transition-state theory on ωB97M-V//PBE0-D3(BJ) predicts that the gas-phase reaction SnH3(iBu) → SnH2 + isobutane (remark: not checked against measurements) has a log10 of the high-pressure rate constant in s⁻¹ (200 °C) of -12.7, a log10 of the high-pressure rate constant in s⁻¹ (300 °C) of -8.2 and a log10 of the high-pressure rate constant in s⁻¹ (400 °C) of -4.9.
transition-state theory on ωB97M(2)//PBE0-D3(BJ) gives the gas-phase reaction AlCl2(NEtMe) → AlCl2(NHMe) + C2H4 (remark: not checked against measurements) a log10 of the high-pressure rate constant in s⁻¹ (200 °C) of -22.0, a log10 of the high-pressure rate constant in s⁻¹ (300 °C) of -15.8 and a log10 of the high-pressure rate constant in s⁻¹ (400 °C) of -11.5.
transition-state theory on PBE0-D3(BJ)//ωB97M-V gives the gas-phase reaction W(OtBu)5 → W(OH)(OtBu)4 + Me2C=CH2 (remark: not checked against measurements; the functionals disagree widely) a log10 of the high-pressure rate constant in s⁻¹ (200 °C) of -3.7, a log10 of the high-pressure rate constant in s⁻¹ (300 °C) of -0.7 and a log10 of the high-pressure rate constant in s⁻¹ (400 °C) of 1.5.
transition-state theory on PBE0-D3(BJ) predicts that the gas-phase reaction BaEt2 → BaHEt + C2H4 (remark: not checked against measurements; the saddle lies below the separated products) has a log10 of the high-pressure rate constant in s⁻¹ (200 °C) of 3.9, a log10 of the high-pressure rate constant in s⁻¹ (300 °C) of 5.6 and a log10 of the high-pressure rate constant in s⁻¹ (400 °C) of 6.8.
transition-state theory on CCSD(T)//PBE0-D3(BJ) predicts that the gas-phase reaction Sc(NMe2)3 → ScH(NMe2)2 + MeN=CH2 (remark: not checked against measurements; the saddle lies below the separated products) has a log10 of the high-pressure rate constant in s⁻¹ (200 °C) of -2.6, a log10 of the high-pressure rate constant in s⁻¹ (300 °C) of 1.2 and a log10 of the high-pressure rate constant in s⁻¹ (400 °C) of 3.9.
transition-state theory on ωB97M-V//PBE0-D3(BJ) predicts that the gas-phase reaction Sc(OiPr)3 → ScH(OiPr)2 + Me2CO (remark: not checked against measurements; the saddle lies below the separated products; a lower saddle may have been missed) has a log10 of the high-pressure rate constant in s⁻¹ (200 °C) of -5.5, a log10 of the high-pressure rate constant in s⁻¹ (300 °C) of -1.2 and a log10 of the high-pressure rate constant in s⁻¹ (400 °C) of 1.8.
transition-state theory on CCSD(T)//ωB97M-V predicts that the gas-phase reaction Sr(OiPr)2 → SrH(OiPr) + Me2CO (remark: not checked against measurements; the saddle lies below the separated products) has a log10 of the high-pressure rate constant in s⁻¹ (200 °C) of -4.6, a log10 of the high-pressure rate constant in s⁻¹ (300 °C) of -0.3 and a log10 of the high-pressure rate constant in s⁻¹ (400 °C) of 2.6.
transition-state theory on PBE0-D3(BJ) gives the gas-phase reaction BCl2(NEtMe) → BCl2(NHMe) + C2H4 (remark: not checked against measurements) a log10 of the high-pressure rate constant in s⁻¹ (200 °C) of -23.5, a log10 of the high-pressure rate constant in s⁻¹ (300 °C) of -16.9 and a log10 of the high-pressure rate constant in s⁻¹ (400 °C) of -12.2.
transition-state theory on r²SCAN-D4//PBE0-D3(BJ) predicts that the gas-phase reaction Ge(OEt)4 → GeH(OEt)3 + MeCHO (remark: not checked against measurements) has a log10 of the high-pressure rate constant in s⁻¹ (200 °C) of -12.8, a log10 of the high-pressure rate constant in s⁻¹ (300 °C) of -8.2 and a log10 of the high-pressure rate constant in s⁻¹ (400 °C) of -5.0.
transition-state theory on CCSD(T)//PBE0-D3(BJ) gives the gas-phase reaction SiMe3(NMe2) → SiHMe3 + MeN=CH2 (remark: not checked against measurements) a log10 of the high-pressure rate constant in s⁻¹ (200 °C) of -25.3, a log10 of the high-pressure rate constant in s⁻¹ (300 °C) of -18.6 and a log10 of the high-pressure rate constant in s⁻¹ (400 °C) of -13.9.
transition-state theory on ωB97M(2)//ωB97M-V gives the gas-phase reaction Ag(OEt) → Ag(OH) + C2H4 (remark: not checked against measurements; the program warned about an electronic state) a log10 of the high-pressure rate constant in s⁻¹ (200 °C) of -10.4, a log10 of the high-pressure rate constant in s⁻¹ (300 °C) of -6.2 and a log10 of the high-pressure rate constant in s⁻¹ (400 °C) of -3.3.
transition-state theory on r²SCAN-D4//PBE0-D3(BJ) gives the gas-phase reaction SiF3(NEt2) → SiHF3 + EtN=CHMe (remark: not checked against measurements) a log10 of the high-pressure rate constant in s⁻¹ (200 °C) of -17.8, a log10 of the high-pressure rate constant in s⁻¹ (300 °C) of -12.4 and a log10 of the high-pressure rate constant in s⁻¹ (400 °C) of -8.6.